Computed values

We ran r2SCAN+rVV10 on the reaction Si-N + H2 → Si-H + H-N of one molecule with one Si-N bond in amorphous hydrogenated silicon carbonitride (a-SiCN:H) containing 39 at.% hydrogen (Si36N22C28H54 model) (at one 1.75 Å bond chosen for its low-energy transition state, attacked Si coordinated by 2 N and 2 C, leaving N by 1 H and 2 Si at 108° and 115° to that bond) (remark: the glass is a bond-switching model) and found that its ZPE correction to the energy of the reactant complex (relative to the isolated molecule and pristine glass) is 0.04 eV.
We ran r2SCAN+rVV10 on the reaction Si-O + HF → Si-F + H-O of one molecule with one Si-O bond in amorphous organosilica (SiCOH) with a quarter of its siloxane linkages replaced by Si-CH2-Si (represented by Si32C16O48H32) (single typical site: bond length 1.63 Å, Si under attack with 4 O neighbors, departing O with 2 Si neighbors and a bond angle of 144°) (remark: the glass is a bond-switching model) and found that its ZPE correction to the energy of the reactant complex (relative to the isolated molecule and pristine glass) is 0.07 eV and its change in zero-point energy on reaction (from the free molecule and the empty glass) is 0.11 eV.
We ran r2SCAN+rVV10 on the reaction P=O + H2O → P(OH)-OH of one molecule with one P=O bond in borophosphosilicate glass with three B and two P to 14 Si (modelled as Si28B6P4O75) (at one 1.45 Å bond picked as typical, with the attacked P bonded to O at 1.45, O at 1.57, O at 1.57 and O at 1.58 Å, and the double bond's O to P at 1.45 Å, the 1st of 2 such) (remark: the glass is a bond-switching model; other bonds change too) and found that its ZPE correction to the energy of the reactant complex (relative to the isolated molecule and pristine glass) is 0.15 eV.
When the reaction Si-H + NH3 → Si-NH2 + H2 of one molecule with one Si-H bond in hydrogenated amorphous SiC with 42 atomic percent hydrogen (simulated as Si40C44H60) (attack at Si bearing 1 H and 3 C, leaving H attached to 1 Si, at one 1.49 Å bond selected for a low-energy TS) is calculated with r2SCAN+rVV10 (remark: the glass is a bond-switching model), the ZPE correction to the energy of the reactant complex (relative to the isolated molecule and pristine glass) is 0.05 eV and the ZPE correction to the reaction energy (relative to the free gas and the empty glass, by-product removed to the gas phase) is -0.17 eV.
We ran r2SCAN+rVV10 on the reaction P-O + HCl → P-Cl + H-O of one molecule with one P-O bond in P-doped silica glass (PSG, atomic P/Si = 1/8, Si32P4O74 supercell) (for one 1.58 Å P–O bond chosen for a low-energy transition state, attacked P bonded to 4 O, leaving O bonded to 1 P and 1 Si with a bond angle of 137°) (remark: the glass is a bond-switching model) and found that its ZPE correction to the energy of the reactant complex (relative to the isolated molecule and pristine glass) is 0.06 eV and its change in zero-point energy on reaction (from the free molecule and the empty glass) is 0.14 eV.
When the reaction Si-O + H2O → Si-OH + H-O of one molecule with one Si-O bond in amorphous SiO2 of ordinary density, built by bond switching (at one 1.64 Å bond picked for a low product, with the attacked Si bonded to 4 O, and the leaving O to 2 Si at an angle of 143° to the bond) is calculated with r2SCAN+rVV10 (remark: the glass is a bond-switching model), the ZPE correction to the energy of the reactant complex (relative to the isolated molecule and pristine glass) is 0.09 eV, the ΔE_ZPE at the TS (vs. free gas + empty glass) is 0.00 eV and the change in zero-point energy on reaction (from the free molecule and the empty glass) is 0.10 eV.
When the reaction Si-O + H2O → Si-OH + H-O of one molecule with one Si-O bond in methylated silica glass (SiCOH) with three Si atoms for every two methyl groups (simulation cell Si27C18O45H54) (representative scissile bond of 1.63 Å, attacked Si center bearing 3 O and 1 C, departing O 2-fold coordinated by Si with a bond angle of 145°) is calculated with r2SCAN+rVV10 (remark: the glass is a bond-switching model), the ZPE correction to the energy of the reactant complex (relative to the isolated molecule and pristine glass) is 0.08 eV, the ΔE_ZPE at the TS (vs. free gas + empty glass) is 0.00 eV and the change in zero-point energy on reaction (from the free molecule and the empty glass) is 0.10 eV.
We ran r2SCAN+rVV10 on the reaction Si-N + HCl → Si-Cl + H-N of one molecule with one Si-N bond in amorphous SiOCN with 11% H (modelled as Si40O40N18C10H14) (at one 1.72 Å bond picked for a low transition state, with the attacked Si bonded to 1 O and 3 N, and the leaving N to 1 H and 2 Si at angles of 116° and 116° to the bond) (remark: the glass is a bond-switching model) and found that its ZPE correction to the energy of the reactant complex (relative to the isolated molecule and pristine glass) is 0.05 eV.
When the reaction Si-O + NH3 → Si-NH2 + H-O of one molecule with one Si-O bond in OSG (SiCOH) with one methyl group per three Si atoms (modeled as Si30C10O55H30) (local geometry of one site selected for a low transition state: Si–O 1.63 Å, Si–O–Si 126°, 4 O nearest neighbours at the attacked Si, 2 Si at the leaving O) is calculated with r2SCAN+rVV10 (remark: the glass is a bond-switching model), the ZPE correction to the energy of the reactant complex (relative to the isolated molecule and pristine glass) is 0.04 eV, the ΔE_ZPE at the TS (vs. free gas + empty glass) is 0.05 eV and the change in zero-point energy on reaction (from the free molecule and the empty glass) is 0.08 eV.
When the reaction Si-C + NH3 → Si-NH2 + H-C of one molecule with one Si-C bond in amorphous hydrogenated silicon carbonitride (a-SiCN:H) containing 21 at.% hydrogen (Si46N32C26H28 model) (at one 1.92 Å bond picked for a low transition state, with the attacked Si bonded to 1 H, 1 N and 2 C, and the leaving C to 1 H and 3 Si at angles of 97°, 112° and 133° to the bond) is calculated with r2SCAN+rVV10 (remark: the glass is a bond-switching model; this glass's gap and easiest reactions may be those of defects), the ZPE correction to the energy of the reactant complex (relative to the isolated molecule and pristine glass) is 0.16 eV, the ΔE_ZPE at the TS (vs. free gas + empty glass) is 0.12 eV and the change in zero-point energy on reaction (from the free molecule and the empty glass) is 0.11 eV.
When the reaction Si-H + CH3OH → Si-OCH3 + H2 of one molecule with one Si-H bond in hydrogenated amorphous silicon nitride (SiN:H) with 20% H (modelled as Si44N62H26) (at one 1.47 Å bond picked as typical, with the attacked Si bonded to H at 1.47, N at 1.69, N at 1.70 and N at 1.71 Å, and the leaving H to 1 Si) is calculated with r2SCAN+rVV10 (remark: the glass is a bond-switching model), the ZPE correction to the energy of the reactant complex (relative to the isolated molecule and pristine glass) is 0.04 eV, the ΔE_ZPE at the TS (vs. free gas + empty glass) is -0.06 eV and the ZPE correction to the reaction energy (relative to the free gas and the empty glass, by-product removed to the gas phase) is -0.16 eV.
We ran r2SCAN+rVV10 on the reaction Si-O + H2O → Si-OH + H-O of one molecule with one Si-O bond in amorphous Si2N2O (at one 1.64 Å bond picked as typical, with the attacked Si bonded to 1 O and 3 N, and the leaving O to 2 Si at an angle of 114° to the bond) (remark: a learned potential made the glass; other bonds change too) and found that its ZPE correction to the energy of the reactant complex (relative to the isolated molecule and pristine glass) is 0.15 eV.